amorphous 2:3:1 indium-gallium-zinc oxide, O atom (bonded to 2 In and 1 Ga; to 1 In and 2 Ga without the defect; 3.22 Å from the defect) at an O vacancy (charge 0; the missing O was bonded to 2 In and 1 Ga; nearest metals Ga at 1.5 Å, In at 2.4 Å, In at 2.5 Å, Zn at 2.9 Å and Ga at 2.9 Å) by DFT (r2SCAN) (remark: not checked against measurements; a learned potential made the glass; with the core hole its sign may differ) => initial-state O 1s core-level binding energy shift relative to the O average in the defect-free film -0.24 eV, initial-state O 1s core-level binding energy shift relative to the same atom in the defect-free structure -0.23 eV
amorphous In-Ga-O with In:Ga = 1:2, O atom (bonded to 1 In and 2 Ga; 3.51 Å from the defect) at interstitial H (charge -1; as a hydroxyl; nearest metals Ga at 2.4 Å, Ga at 2.5 Å, Ga at 2.8 Å, In at 2.9 Å and In at 3.2 Å) by DFT (r2SCAN) (remark: not checked against measurements; a learned potential made the glass; metals trap two of the electrons, and in HSE06 such forms are almost never as stable as charge +1; includes a lasting rearrangement of the glass; without the cell's charged background, about 0.2 eV higher per unit of positive charge; with the core hole its sign may differ) => initial-state O 1s core-level binding energy shift relative to the O average in the defect-free film -0.76 eV, initial-state O 1s core-level binding energy shift relative to the same atom in the defect-free structure -0.95 eV
am-InGaZnO₄, O atom (bonded to 2 In, 1 Ga and 1 Zn; 2.50 Å from the defect) at an O vacancy (charge +2; the missing O was bonded to 1 In, 1 Ga and 2 Zn; nearest metals Zn at 2.2 Å, Zn at 2.4 Å, Ga at 2.5 Å, In at 2.6 Å and Ga at 3.5 Å) by DFT (r2SCAN) (remark: not checked against measurements; a learned potential made the glass; without the cell's charged background, about 0.2 eV higher per unit of positive charge; with the core hole its sign may differ) => initial-state O 1s core-level binding energy shift relative to the O average in the defect-free film 0.59 eV, initial-state O 1s core-level binding energy shift relative to the same atom in the defect-free structure 0.39 eV